Calculated properties

Cd2ZnSSe2 (space group P3m1, trigonal) was studied in hybrid DFT (HSE06), where its calculated bandgap energy equals 1.63 eV.
MgCd2Hg2Se5 (space group I-4m2, tetragonal) (-3.6% [110] uniaxial strain, lateral dimensions fixed) was studied in HISS, where its calculated bandgap energy equals 1.31 eV.